Within r2SCAN+rVV10, triclinic C4H5AgN4S2 (P-1) is found to have an energy separation between the two highest valence bands of 0.23 eV. orthorhombic barium chromate (Cmcm) was studied in r2SCAN meta-GGA, where its energy separation between the two highest valence bands equals 0.00 eV. monocarboaluminate (Ca4Al2(CO3)(OH)12·5H2O) was studied in r2SCAN+rVV10, where its energy separation between the two highest valence bands equals 0.21 eV. Within r2SCAN+rVV10, hexagonal AgNd3SiSe7 (P63) is found to have an energy separation between the two highest valence bands of 0.00 eV. FrTlS (Pnma) was studied in r2SCAN+rVV10, where its energy separation between the two highest valence bands equals 0.00 eV. hexagonal calcium zinc oxysulfide (P63mc) was studied in r2SCAN meta-GGA, where its energy separation between the two highest valence bands equals 0.00 eV. monoclinic C14H14N4O3S (P21) was studied in r2SCAN+rVV10, where its energy separation between the two highest valence bands equals 0.00 eV. Within r2SCAN meta-GGA, trigonal cadmium hexacyanoruthenate(II) (P-31m) is found to have an energy separation between the two highest valence bands of 0.00 eV. BC9N2Br2Cl5F2 (P-1) was studied in r2SCAN+rVV10, where its energy separation between the two highest valence bands equals 0.08 eV. Within r2SCAN+rVV10, In5IBr4 (C2/m) is found to have an energy separation between the two highest valence bands of 0.76 eV. Within r2SCAN meta-GGA, monoclinic TmKRb2F6 (C2/m) is found to have an energy separation between the two highest valence bands of 0.00 eV. Within r2SCAN+rVV10, gamma-ammonium bromide is found to have an energy separation between the two highest valence bands of 0.00 eV. Within r2SCAN meta-GGA, monoclinic Li3Nd2B3O9 (P21/c) is found to have an energy separation between the two highest valence bands of 0.00 eV. Mg2TaN3 (C2/m) was studied in r2SCAN meta-GGA, where its energy separation between the two highest valence bands equals 0.00 eV. Within r2SCAN meta-GGA, monoclinic LiSbS2 (C2/c) is found to have an energy separation between the two highest valence bands of 0.93 eV. Within r2SCAN+rVV10, hexagonal NaCs2Sb (P63/mmc) is found to have an energy separation between the two highest valence bands of 0.00 eV. La3BiO7 (Cmcm) was studied in r2SCAN meta-GGA, where its energy separation between the two highest valence bands equals 0.00 eV. Within r2SCAN meta-GGA, CaY2PtO6 (P21/c) is found to have an energy separation between the two highest valence bands of 0.16 eV. Within r2SCAN+rVV10, triclinic C11H14N4O2 (P1) is found to have an energy separation between the two highest valence bands of 0.09 eV. Within r2SCAN+rVV10, C14H13BrN2OS (P-1) is found to have an energy separation between the two highest valence bands of 0.03 eV. trigonal CdYTlCl6 (P-31c) was studied in r2SCAN+rVV10, where its energy separation between the two highest valence bands equals 0.30 eV. SrAl2(SeO3)4 (P-1) was studied in r2SCAN meta-GGA, where its energy separation between the two highest valence bands equals 0.02 eV. Within r2SCAN meta-GGA, monoclinic LiSr2BeB3O8 (P21/c) is found to have an energy separation between the two highest valence bands of 0.00 eV. Ba2SiSe4 (Pnma) was studied in r2SCAN+rVV10, where its energy separation between the two highest valence bands equals 0.00 eV.